Simulation summary

Formula & Space group & Case & Functional & Remark & Result \\
\hline
bare Cu(100) surface & - & ordered monolayer of the carboxylic acid C12H24O2 (R-COOH → RCOO* + ½ H2, R = undecyl), areal density 4.51 nm⁻², 2-molecule supercell & BEEF-vdW on rev-vdW-DF2 geometries & not checked against measurements & reaction energy per molecule (from the uncoated surface and the gas, negative if favourable) -1.44 eV; work function of the uncoated surface 4.73 eV \\
oxidative addition reaction Ni(PF$_3$)$_3$ + NH$_3$ → NiH(NH$_2$)(PF$_3$)$_3$ in the gas phase & - & - & ωB97M-V//ωB97X-D3(BJ) & this method missed its lab check on activation energies & activation enthalpy at 298 K (from separated reactants, triplet path) 268.9 kJ/mol \\
monoclinic HfO$_2$ & P2$_1$/c & Hg$_\text{Hf}$, net spin moment: 0 μB for charge +2, 1 μB for charge +1 & DD-r2SCAN & such values missed their lab check & emission width at 0 K (electron capture at charge +2) 0.52 eV \\
Ta_W+V_Se defect complex in free-standing 2H-WSe$_2$ single layer & - & - & rev-vdW-DF2 & a carrier spreads over the cell; such values missed their lab check & transition level above valence band (0/-1) 0.42 eV; transition level below conduction band (0/-1) 1.18 eV; transition level relative to the vacuum level (0/-1) -4.89 eV \\
Pt(acac)2 adsorbed on hydroxylated α-Al2O3(0001), with 15.3 bridging OH per nm² & - & coverage 0.73 per nm², intact & r2SCAN+rVV10 & - & net Bader charge on the adsorbate 0.03 e; vacuum level shift on adsorption 0.24 eV \\
an O vacancy with added H near the interface of amorphous Al2O3 on amorphous InGaZnO4 & - & 0.6 Å into the amorphous Al2O3 from interface 1 & DFT-r2SCAN & one site in one model; one charge is only metastable; the passivant doesn't stay bonded at the defect; its depth differs with its charge; the same calculation in HSE06 missed its lab check & transition level above valence band of amorphous InGaZnO4 (+3/+1) 2.46 eV \\
P at the Σ3 (112)[1-10] CTB in BCC Mo & - & substituted for Mo, areal solute concentration 8.22 atoms/nm² & PBEsol + Landauer transport & the same calculation in r2SCAN missed its lab check on pure metals' clean boundaries; the solute changed the boundary's structure; may not be converged & specific resistance added to the clean boundary's 0.457 fΩ m²; specific resistance 1.11 fΩ m²; mean electron reflection probability 57.8 %; Landauer conductance per area 0.5230 ×10¹⁵ S/m² \\
missing O atom with 2 H atoms added, near the boundary of amorphous HfO$_2$ on amorphous InGaZn$_4$O$_7$ & - & distance from interface 1 into the amorphous HfO$_2$: 1.0 Å & DFT-HSE06 & one site in one model; the defect moves or rebonds away from this site; a lower structure may be missing; the passivant doesn't stay bonded at the defect; its depth differs with its charge; not checked against measurements & passivation reaction energy (negative if exothermic) exchanging atoms with H2 molecules (Fermi level at mid-gap of amorphous InGaZn4O7) -3.69 eV \\
reaction AlH(N(CH3)3)* → AlH* + N(CH3)3* on Al-terminated θ-CuAl2(001) & - & - & harmonic transition-state theory on optB88-vdW//rev-vdW-DF2 & the same calculation in rev-vdW-DF2 missed its lab check on barriers & log10 of the forward rate constant in s⁻¹ (200 °C) 8.3; log10 of the forward rate constant in s⁻¹ (300 °C) 9.2; log10 of the forward rate constant in s⁻¹ (400 °C) 9.8; log10 of the backward rate constant in s⁻¹ (300 °C, per site at unit coverages) 8.8 \\
wurtzite GaN & P63mc & B on Ga's site next to a vacancy of Ga, charge 0, spin 3/2, about C1 symmetry, nucleus: Ga with 4 N at 1.92 to 2.00 Å, 2.0 Å from the atom with the most spin & r2SCAN on HSE06 geometries & - & quadrupole coupling eQVzz/h of ⁶⁹Ga 13.5 MHz; net spin on the atom (in its Voronoi cell) -0.006 electrons \\
TaBe2 & Fd-3m & r2SCAN structure & HSE06 + Boltzmann transport with a constant mean free path & the same calculation in r2SCAN missed its lab check; the mean Hall coefficient's sign depends on the scattering that is assumed & apparent carrier density from the size of the mean Hall coefficient at 295 K 5.50 ×10²² cm⁻³; Hall mobility at 295 K per nm of mean free path 0.674 cm²/(V s) \\
W(NtBu)2(NMe2)2 adsorbed on Si(111), with one H on each top Si atom & - & coverage 0.65 per nm², intact & r2SCAN+rVV10 & not checked against measurements & adsorption energy (negative if bound) -0.57 eV \\